Simulation summary

Within r2SCAN+rVV10, an individual F atom on an unsupported graphene layer without defects (remark: barely checked against measurements) is found to have an atomic binding energy at the strongest binding site (free-atom reference, exothermic positive) of 1.51 eV and an adsorption energy referenced to ½ F₂, at the deepest site of -0.67 eV.
Si₃H₈* → SiH₃SiHSiH₃* + H* on Cl-precovered Ni/Si-terminated NiSi(111) (6.9 Cl/nm²) (simulation cell of 1.16 nm² in the surface plane) was studied in harmonic transition-state theory on optB88-vdW//rev-vdW-DF2 (remark: the same calculation in rev-vdW-DF2 missed its lab check on clean surfaces' barriers; no saddle was found on the path), where its log10 γ (reaction probability per gas-phase collision with the surface, no blocking by the layer, 300 °C) equals -9.2.
Within hybrid DFT (HSE06), F incorporated on the C sublattice adjacent to vanadium incorporated on the Si sublattice in 4H-SiC (4H polytype, charge +1, spin 3/2, on the hexagonal site of C and the quasi-cubic site of Si, about C1 symmetry, nucleus: V with 3 C at 2.00 to 2.04 Å and 1 F at 2.05 Å, part of the defect and with the most spin) (remark: not checked against measurements; this charge is never the stable one; a state with opposed spins is lower; the ground state is unsure; the sign means little, as η is near 1) is found to have a quadrupole coupling constant e²qQ/h for ⁵¹V of -5.82 MHz and an electric field gradient asymmetry parameter of 0.92.
A surface Ge atom (bonded to 3 Ge, and to C of the adsorbate; 0.4 Å below the adsorbate-free surface's top heavy atom) beside intact adsorbed hexafluorobutadiene on adsorbate-free Ge(100) with buckled Ge-Ge dimers in a p(2×2) arrangement (areal coverage of 0.78 per square nanometer) was studied in r2SCAN+rVV10, where its minimum Ge–Ge bond length equals 2.46 Å, its largest bond length d(Ge–Ge) equals 2.60 Å and its Ge(surface)-C(adsorbate) bond distance equals 2.05 Å.